2H-CrSe₂, biaxially strained by -2% in the (0001) plane by r²SCAN+rVV10 -> mean atomic volume 18.4 Å³/atom
rutile-type ZrO₂ (space group P4₂/mnm) by SCAN (remark: doubtful: it includes the strain energy of another functional's geometry) -> formation enthalpy -3.78 eV/atom; vs observed: ZrO2 (monoclinic, P21/c): formation enthalpy -258.5 kcal/mol (298 K)